Computed values

RPBE//r2SCAN+rVV10 run on amorphous InGaZnO4 surface bearing 6.9 OH groups per nm², reaction O-H* + O-W(NtBu)2(NMe2)* → (O)2W(NtBu)2* + HNMe2 (later ligand exchange; following O-H* + W(NtBu)2(NMe2)2 → O-W(NtBu)2(NMe2)* + HNMe2; the grafted W is bonded to one O and one OH of the surface), 1.16 nm² surface cell (remark: r2SCAN+rVV10 missed its lab check on barriers; one patch of a glass that a learned potential made) finished: activation energy Ea = 1.03 eV, Eb,rev referenced to the adsorbed products = 0.34 eV
r2SCAN ΔSCF run on tungstenite (tungsten disulfide) [P63/mmc], vacancy–carbon defect pair (Va_W–C_S), 2H polytype, at the measured lattice, charge -2, atom: S with 1 C at 1.79 Å and 2 W at 2.42 to 2.43 Å, 1.8 Å from the defect (remark: such values missed their lab check, which had only other elements) finished: ΔBE(S 2p) vs. defect-free bulk = -0.17 eV, S 2p initial-state CLS vs. defect-free bulk = -0.25 eV, screening contribution to the S 2p binding-energy shift with respect to the pristine crystal = 0.08 eV
rev-vdW-DF2 run on Si-terminated tetragonal WSi2(112) surface with one Si atom at 0.5 Å depth replaced by B (remark: this method missed its lab check on pure metals) finished: formation energy of substitutional B at the Si site relative to BH3(g) − 3/2 H2(g) and Si(s) = -0.32 eV, segregation energy relative to the equivalent site 4.4 Å below the surface (negative if this site is favored) = -0.90 eV
HSE06 run on α-quartz SiO2 [P3221], Ga on Si's site, charge +1, spin 1, about C1 symmetry, nucleus: O with 2 Si at 1.60 to 1.64 Å, 2.48 Å from the atom with the most spin (remark: HSE06, which gave the structure, may spread the hole too far) finished: isotropic part of the ¹⁷O hyperfine tensor = -8.83 MHz, anisotropic part b of the ¹⁷O hyperfine interaction (A∥ = a_iso + 2b) = -9.95 MHz, ¹⁷O CQ = -4.53 MHz, asymmetry parameter of the electric-field-gradient (EFG) tensor = 0.55, site spin magnetisation (Voronoi-cell integration) = 0.110 electrons, Ns↑ − Ns↓ in the atom's PAW sphere = 0.003 electrons
r2SCAN+rVV10 run on AlCl3 adsorbed on bare C54-TiSi2(001), coverage 0.64 per nm², intact (remark: not checked against measurements; the thin slab distorts; counts from the monomer, though the vapour can be largely dimers; the surface is metastable, as it has a lower form; at best metastable, as a reacted form is lower in r2SCAN+rVV10; a bond of the surface opens) finished: Ead (negative values indicate attraction to the surface) = -3.02 eV
ωB97M-V//r2SCAN+rVV10 run on OH-covered m-HfO2(-111) (terminal hydroxyls: 2.3 nm⁻², bridging hydroxyls: 2.3 nm⁻²), reaction Hf(NMe2)4 → HfC6H18N3* + C2H6N(H)* (in which the surface's O-H bond parts, with what it took from the surface in brackets; Hf(NMe2)4 = tetrakis(dimethylamido)hafnium), 1.31 nm² supercell (remark: r2SCAN+rVV10 missed its lab check on barriers) finished: Ea from the adsorbed state = 1.30 eV, transition-state level, with the zero of energy at the separated reactants = -2.05 eV
ωB97M-V//ωB97X-D3(BJ) run on gaseous V(OMe)3, name: trimethoxovanadium finished: V(3d) character of the hole left by vertical ionisation = 78 %, O(2p) character of the hole left by vertical ionisation = 15 %, RMS radius of the orbital vacated by vertical ionization = 1.2 Å
PBEsol run on Pd5HgP [P4/mmm], r2SCAN structure finished: ρλ along the a axis at constant λ = 14.6 ×10⁻¹⁶ Ω m², product of bulk resistivity and electron mean free path for current along c, with constant mean free path = 12.7 ×10⁻¹⁶ Ω m², constant-mean-free-path ρλ (harmonic mean over the three principal axes) = 13.9 ×10⁻¹⁶ Ω m²
r2SCAN+rVV10//rev-vdW-DF2 run on the reaction C6H6* → CHCHCHCHCHCH* on Cu(111) (remark: not checked against measurements) finished: reaction energy at infinite separation of the adsorbed species = 1.56 eV
PBEsol run on otherwise H-covered Si(001)-2×1, band of the Ge-H stretch of GeH2 bonded to two Si (the lower in wavenumber of 2 such; one mode per cell) at the reacting site before the step Cl* + H* → HCl(g) (with one atom from each of two neighbouring top atoms that aren't dimerised (GeH-Cl and GeH-H); each site atom also has an outer H), 2.4 nm² cell finished: vibrational frequency in the harmonic approximation = 2006 1/cm
transition-state theory on r2SCAN+rVV10 run on clean (0001) facet of Ru, reaction Mo(cht)(CO)3 → C10H7MoO3* + H* (by C-H scission; Mo(cht)(CO)3 = tricarbonyl(cycloheptatriene)molybdenum), 1.01 nm² surface unit cell, gas-phase pressure of 10 Pa (remark: this method missed its lab check on sticking probabilities; assumes that the H is carried off; other bonds change too; the adsorbed molecule has a nearly broken bond) finished: base-10 logarithm of the per-site net rate in s⁻¹ at 150 °C, assuming no competing reactions = 2.7, base-10 logarithm of the per-site net rate in s⁻¹ at 250 °C, assuming no competing reactions = 4.1, base-10 logarithm of the per-site net rate in s⁻¹ at 350 °C, assuming no competing reactions = 4.1, base-10 logarithm of the per-site net rate in s⁻¹ at 450 °C, assuming no competing reactions = 4.1
transition-state theory on ωB97M(2)//PBE0-D3(BJ) run on gas-phase reaction SiH3(NC4H8) → SiH2 + pyrrolidine, NC4H8: pyrrolidino (remark: not checked against measurements; the saddle lies below the separated products) finished: log10[k∞(200 °C)/s⁻¹] = -17.7, log10[k∞(300 °C)/s⁻¹] = -12.2, log10[k∞(400 °C)/s⁻¹] = -8.4
r2SCAN+rVV10 run on tricarbonyl(1,3-cyclohexadiene)ruthenium adsorbed on amorphous Si3N4 with 4.3 NH2 and 4.3 NH per nm², not dissociated, surface concentration 0.86E14 cm-2 (remark: not checked against measurements; one small patch, and a learned potential made the glass; the surface is metastable, as it has a lower form) finished: Ead (negative values indicate attraction to the surface) = -0.80 eV
scalar-relativistic r2SCAN run on two-atom system of uncharged Cl and Ir in free space, different orbitals for different spins, lowest state found finished: N↑ − N↓ at 0.7 Å separation = 0.00, N↑ − N↓ at 0.8 Å separation = 0.00, N↑ − N↓ at 0.9 Å separation = 2, N↑ − N↓ at 1 Å separation = 2, N↑ − N↓ at 1.1 Å separation = 2, N↑ − N↓ at 1.2 Å separation = 2
PBE0-D3(BJ)//ωB97X-D3(BJ) run on reactant complex of the gas-phase reaction Al(CH3CH(CH3)O)(CH3)2 + Si(OH)(NH2)3 → Al(OSi(NH2)3)(CH3)2 + CH3CH(CH3)OH, singlet; second reactant: a molecular model of a silanol on nitride; surface modeled: silicon nitride (remark: not checked against measurements) finished: H − H(separated reactants) at 298 K = -135.0 kJ/mol
r2SCAN ΔSCF run on HfO2 (amorphous) contacted on both sides by Ti3AlC(001), mean line of the regular O atoms 3 to 5.5 Å from the metal in the amorphous HfO2 in a stack (remark: one small model of the interface; the oxide's binding energies are probably too high) finished: Fermi-level-referenced O 1s binding energy (calibrated with one measured line) = 531.42 eV
r2SCAN-D4//ωB97X-D3(BJ) run on gaseous MeOH, name: methanol (remark: this method's mean absolute error is over its lab check's limit) finished: VIE = 10.71 eV
harmonic transition-state theory on r2SCAN+rVV10//rev-vdW-DF2 run on elementary step Zn(C2H5)* → Zn* + C2H5* on the (110) surface of molybdenum (remark: the same calculation in rev-vdW-DF2 missed its lab check on barriers) finished: log10 k_fwd (s⁻¹) at 200 °C = 10.8, log10 k_fwd (s⁻¹) at 300 °C = 11.0, log10 k_fwd (s⁻¹) at 400 °C = 11.1, log10 of the backward rate constant in site⁻¹ s⁻¹ at 300 °C and unit coverages = 4.9